crystal, space group, method, remark, result
C14H17N3O2, "P-1, triclinic", DFT-HSE06, -, computed direct band gap 3.58 eV; computed Eg (with SOC) 3.58 eV
RbKCdCl4, "I4mm, tetragonal", DFT-HSE06, -, computed direct band gap 5.06 eV; computed Eg (with SOC) 4.62 eV
ordered Sr0.25Ca0.75Se, "P4/mmm, tetragonal", DFT-HSE06, -, computed direct band gap 2.98 eV; computed Eg (with SOC) 2.83 eV; computed Eg^dir (with SOC) 2.83 eV
LiCu3HfS4, "P-43m, cubic", DFT-HSE06, -, computed direct band gap 3.26 eV; computed Eg (with SOC) 3.13 eV; computed Eg^dir (with SOC) 3.21 eV
Nd2Ta2O7Cl2, "C2/m, monoclinic", DFT-HSE06, 4f levels left out, computed direct band gap 4.69 eV; computed Eg (with SOC) 4.62 eV; computed Eg^dir (with SOC) 4.62 eV
Rb3TlZn2F8, "P-3m1, trigonal", DFT-HSE06, -, computed direct band gap 5.50 eV; computed Eg (with SOC) 5.14 eV; computed Eg^dir (with SOC) 5.36 eV
Fr4AmO4, "C2/m, monoclinic", DFT-HSE06, -, computed direct band gap 1.71 eV
YMgNpO6, "P-31c, trigonal", DFT-r2SCAN, -, computed direct band gap 1.24 eV; computed Eg (with SOC) 0.99 eV
PdInF6, P-1, DFT-HSE06, -, computed direct band gap 2.56 eV
LaTm3S6, "P21/m, monoclinic", DFT-r2SCAN, 4f levels left out, computed direct band gap 1.36 eV
AuSbSe, "Pc, monoclinic", DFT-HSE06, -, computed direct band gap 0.75 eV; computed Eg (with SOC) 0.58 eV; computed Eg^dir (with SOC) 0.63 eV
C15H11NO2, "P21, monoclinic", DFT-HSE06, -, computed direct band gap 2.83 eV; computed Eg (with SOC) 2.74 eV